r2SCAN with the coupling to phonons predicts that NdZn2Ga2 (I4/mmm, No. 139) has a Sommerfeld constant γ from r2SCAN of 3.85 mJ/(mol K²).

HSE gives Pd3Ga2O9 (C2/m, No. 12) a calculated E_g (direct) of 3.22 eV.

r²SCAN gives MgZn3O4 (P63mc) a density of 5.00 g/cm^3, a signed distance to the hull of all other phases (positive above) of 24 meV/atom and a cohesion energy of 4.13 eV atom⁻¹.

a photodiode's simulation (drift-diffusion, with HSE06's gap and AMSET on r2SCAN's bands) predicts that hafnium tungstate (C2/c, No. 15) (wavelength: 213, thickness: 1000, diameter: 30, bias: 2, gap: HSE06, bands: semilocal) has a quantum efficiency η at λ = 213 nm of 100 %.

r²SCAN predicts that MgZn4InGaO8 (R3m, No. 160) has a V/N of 11.8 Å^3/atom.

r²SCAN gives Li2Sr8O(O2)8 (I4/mmm, No. 139) a V/N of 13.4 Å^3/atom.

r²SCAN predicts that Ti3Mn3GaGe2 (P-62m) has a V/N of 15.2 Å^3/atom.

r2SCAN+rVV10 gives In4GeS8 (F-43m) a calculated band gap E_g of 0.00 eV.

r²SCAN predicts that the (110) surface of YPd2B2C (I4/mmm) has a surface energy σ of 1.51 J/m^2.

r²SCAN gives In2SnTe3 (Immm, No. 71) a magnetization M of 0.00 μ_B/atom.

HSE predicts that ordered In0.5Ga0.5F3 (Fm-3m, No. 225) has a calculated band gap E_g of 6.59 eV.

r²SCAN predicts that MgGaF3 (R3m) has a ΔE_f of -2.90 eV atom⁻¹.